Crystal & Space group & Case & Functional & Remark & Result \\
\hline
beta-Ga2O3 & C2/m & Sn on Ga's site next to a vacancy of Ga, charge -1, spin 1/2, on the Ga site with 4 O at a mean 1.84 Å and the Ga site with 4 O at a mean 1.84 Å, about Cs symmetry, nucleus: O with 3 Ga at 1.86 to 2.04 Å, 2.73 Å from the atom with the most spin, mean of 2 alike & r²SCAN on HSE06 geometries & this charge is never the stable one; in a test radical the isotropic part was over 25% off the all-electron value & ¹⁷O A_iso -4.58 MHz; anisotropic ¹⁷O hyperfine coupling constant b (A∥ = a + 2b) -6.50 MHz \\
monoclinic HfO2 & - & In_Hf–N_O center, charge -1, spin 1/2, on the O site with 3 Hf at a mean 2.08 Å, about C1 symmetry, nucleus: O with 4 Hf at 2.13 to 2.25 Å, 2.94 Å from the atom with the most spin & DD-PBE0 on HSE06 geometries & this charge is never the stable one & ¹⁷O A_iso -5.82 MHz; anisotropic ¹⁷O hyperfine coupling constant b (A∥ = a + 2b) -2.55 MHz; C_Q(¹⁷O) -0.66 MHz; N↑ − N↓ in the atom's Voronoi cell 0.015 electrons \\
tetragonal SrTiO3 & I4/mcm, No. 140 & Pt_Ti, charge -1, spin 1/2, about C1 symmetry, nucleus: O with 1 Ti at 1.92 Å, 1 Pt at 2.00 Å and 4 Sr at 2.62 to 2.90 Å, 2.0 Å from the atom with the most spin & HSE06 & some of the distortion may be the host's own & ¹⁷O A_iso -12.3 MHz; anisotropic ¹⁷O hyperfine coupling constant b (A∥ = a + 2b) -1.83 MHz; C_Q(¹⁷O) -6.02 MHz; quadrupolar asymmetry parameter η_Q 0.04; N↑ − N↓ in the atom's Voronoi cell 0.009 electrons; s-projected spin magnetization within the atom's PAW sphere 0.001 electrons \\
rocksalt MgO & - & Co_Mg, charge 0, spin 3/2, about D2h symmetry, nucleus: O with 5 Mg at 2.09 to 2.10 Å and 1 Co at 2.12 Å, 2.12 Å from the atom with the most spin, mean of 2 alike & PBEsol on HSE06 geometries & a mean over unlike nuclei or directions; another electronic state than HSE06's & ¹⁷O A_iso -12.7 MHz; anisotropic ¹⁷O hyperfine coupling constant b (A∥ = a + 2b) -3.26 MHz; C_Q(¹⁷O) -1.45 MHz; N↑ − N↓ in the atom's Voronoi cell 0.067 electrons \\